First-principles data

At the optB88-vdW//r²SCAN+rVV10 level, the reaction Si-H* + GeH4 → Si-GeH3* + H2 on Si(110):H with one Si–H bond per top-layer atom (simulation cell cross-section 1.25 nm²) (remark: not checked against measurements) shows a reaction energy (from the separated reactants to the separated products, with the product in its lowest form found) of -0.28 eV.
According to PBEsol on HSE06 geometries, a vacancy of C next to a vacancy of Si in 3C-SiC (F-43m) (3C polytype, charge 0, spin 1, about C3v symmetry, nucleus: Si with 4 C at 1.88 to 1.89 Å, 4.65 Å from the atom with the most spin, mean of 3 alike) (remark: the isotropic part lacks core polarization) has a Fermi-contact hyperfine coupling a for silicon-29 of -1.79 MHz and an anisotropic HF interaction constant b for ²⁹Si (defined by A∥ = a + 2b) of -0.35 MHz.
At the r²SCAN+rVV10 level, MeNH2 adsorbed on bare RuAl(110) (1.00 intact molecules per nm²) (remark: this method missed its lab check) shows an adsorption energy, defined as E(adsorbate/surface) − E(surface) − E(free adsorbate) of -1.36 eV.
At the RPBE-D3//r²SCAN+rVV10 level, H2S on Cl-terminated Si0.5Ge0.5(100)-(2×1), with one Cl per dimer atom (0.82 intact molecules per nm²) (remark: not checked against measurements; one random arrangement of the alloy) shows an adsorption energy, defined as E(adsorbate/surface) − E(surface) − E(free adsorbate) of -0.16 eV.
At the DFT (PBEsol) level, AlN (wurtzite), Ca content 8.33% and Si content 8.33% of cation sites ((0001) growth plane, +1% biaxial strain, one quasi-random Al40Ca4Si4N48 simulation cell, free of domain walls) (remark: not checked against measurements) shows an elastic tensor component C11 of 316 GPa, an elastic tensor component C12 of 117 GPa, an elastic tensor component C13 of 108 GPa, an elastic tensor component C33 of 283 GPa and an elastic tensor component C44 of 100 GPa.
At the LAK on r²SCAN geometries level, a Zn atom (neighbours O at 1.88, 1.89, 1.92 and 2.11 Å; nearest metal Ga at 2.95 Å; 2.75 Å from the defect) at an O vacancy (charge +2; the missing O was bonded to 1 Ga and 3 Zn; nearest metals Zn at 2.0 Å, Zn at 2.5 Å, Zn at 2.7 Å, Ga at 2.8 Å and Ga at 3.1 Å) in amorphous 1:3:6 indium-gallium-zinc oxide (remark: such values missed their lab check; a learned potential made the glass; includes a lasting rearrangement of the glass) shows a ⁶⁷Zn quadrupolar coupling constant C_Q of 24.8 MHz and a η (EFG) of 0.59.
At the B2GP-PLYP-D3(BJ)//ωB97X-D3(BJ) level, dissociative electron capture by gaseous CHFCl to give CHF + Cl⁻ (remark: not checked against measurements) shows a thermochemical threshold at 0 K of -0.02 eV.
According to transition-state theory on CCSD(T)//PBE0-D3(BJ), the gas-phase reaction AlF3 + H2S → AlF2(SH) + HF (remark: not checked against measurements; the saddle lies below the separated products; the barrier from the reactants' complex may be much higher) has a decadic logarithm of the rate per molecule (s⁻¹) at T = 200 °C with 100 Pa of the co-reactant of -0.2, a decadic logarithm of the rate per molecule (s⁻¹) at T = 300 °C with 100 Pa of the co-reactant of 1.1 and a decadic logarithm of the rate per molecule (s⁻¹) at T = 400 °C with 100 Pa of the co-reactant of 2.0.
According to r²SCAN-D4//ωB97X-D3(BJ), electron ionization of gaseous B(SH)3 with neutral loss of B(SH)2 to leave SH⁺ and 2 free electrons (remark: not checked against measurements) has a thermochemical threshold at 0 K of 14.46 eV.
At the LAK on r²SCAN geometries level, a Ga atom (bonded to 5 O at 1.84 to 2.08 Å) in a-InGaZnO4 at a low density of 4.75 g/cm³ (defect-free, melt-quenched sample 7) (remark: such values missed their lab check; a learned potential made the glass) shows a quadrupole interaction constant C_Q of the ⁷¹Ga nucleus of 14.8 MHz.
According to LAK with a full core hole on r²SCAN geometries, an O atom (neighbours Ga at 1.85 Å (which has 4 O), Ga at 1.85 Å (4 O), Zn at 1.89 Å (3 O); 2.84 Å from the defect) at an O vacancy (charge 0; the missing O was bonded to 2 Ga and 1 Zn; nearest metals Ga at 1.5 Å, Ga at 1.8 Å, Zn at 2.7 Å, Ga at 3.4 Å and Zn at 3.5 Å) in amorphous 1:3:2 indium-gallium-zinc oxide (1 eV line broadening, absolute energy scale set by the measured peak of ZnO) (remark: such values missed their lab check; a learned potential made the glass) has an oxygen K-edge photoabsorption onset (defined by σ reaching 0.25 Mb) of 532.90 eV, an absorption-weighted mean photon energy ⟨E⟩ at the O K edge from 528 to 548 eV of 538.68 eV, an energy of the 1st of 2 peaks in the oxygen K-edge X-ray absorption spectrum of 535.4 eV and an O K-edge photoabsorption peak location (no. 2 of 2) of 547.1 eV.
According to DD-PBE0, one added water molecule (whole or as two hydroxyls) in amorphous In-Ga oxide (In:Ga = 1:2) (at a site beside a void where it rests at charge 0 as two hydroxyls, with O bonded to Ga at 1.85 Å, Ga at 2.02 Å, and O bonded to Ga at 1.84 Å, Ga at 1.87 Å, Fermi level at the conduction band minimum, against water vapour) (remark: a learned potential made the glass; not checked against measurements, and a related check on crystals missed; without dispersion; one site in one model) has an E^f (q = 0) of -1.63 eV.
At the r²SCAN ΔSCF on r²SCAN+rVV10 geometries level, a surface O atom (bonded to Hf, and to Hf of the adsorbate; accepting an H bond from O; level with the adsorbate-free surface's top heavy atom) beside the adsorbed product of the step O-H* + Hf(MeCp)2Me(OMe) → O-Hf(MeCp)Me(OMe)* + MeCpH on hydroxylated (-111) face of monoclinic-phase HfO2 bearing 2.3 terminal and 2.3 bridging OH groups per square nanometer (adsorbed at a surface density of 0.76 × 10¹⁴ per cm²) (remark: its lab check passed, but had no case like this; the product may have lower forms) shows a BE(O 1s) relative to E_vac of the surface prior to adsorption (single-line experimental calibration) of 534.75 eV, an EB(O 1s) − EB(substrate O 1s) of -0.45 eV, an initial-state term of ΔEB(O 1s) relative to the substrate line of -0.49 eV and an O 1s core-level shift from the substrate line (final-state part only) of 0.04 eV.
According to transition-state theory on r²SCAN+rVV10, the reaction O-H* + HfCp(NMe2)3 → O-Hf(C5H5)(NMe2)2* + HNMe2 (HfCp(NMe2)3 = (cyclopentadienyl)tris(dimethylamido)hafnium) at a full inhibitor layer of butyltrihydroxysilane (bound by Si(nBu)(OH)3 + H* → SiC4H11O2* + H2O; 2.8 per nm²), less one molecule per cell, on amorphous SiO2 surface with an OH density of 4.1 nm⁻² (1.45 nm² surface unit cell, gas-phase pressure of 10 Pa) (remark: not checked against measurements; one patch of a glass that a learned potential made; the slab has a lower form; with estimated vibrations) has a log10 of the net rate per site in s⁻¹ at 150 °C, for this reaction in the absence of competing ones of 4.1, a log10 of the net rate per site in s⁻¹ at 250 °C, for this reaction in the absence of competing ones of 3.8 and a log10 of the net rate per site in s⁻¹ at 350 °C, for this reaction in the absence of competing ones of 2.6.
At the optB88-vdW//rev-vdW-DF2 level, RuCl(CO)3* dissociation to Ru(CO)3* + Cl* at the (0001) surface of ruthenium (remark: this method puts whole depositions too far uphill) shows a surface reaction energy ΔE, each adsorbate in its own cell of -0.10 eV.
At the PBE0-D3(BJ)//ωB97X-D3(BJ) level, the gas-phase dissociation WSF3 → WSF2 + F (remark: not checked against measurements) shows a bond strength (BDE, 0 K) of 4.92 eV.